DFT results

unsupported 6-cation-layer (111) slab cleaved from ferroelectric o-ZrO2 (Pca21), polar axis c, with 1 × (OH⁻ added on the positive face and H⁺ added on the negative face), doped with 2 N for O and 1 O vacancy per 46 Å² cell, dopants in the outermost cation layer at the polarization's negative face by PBEsol on r²SCAN+rVV10 geometries (remark: not checked against measurements; includes a lasting rearrangement of the host) → dopant solution energy referenced to NH3 (taken up) and H2O (released) 2.201 eV per N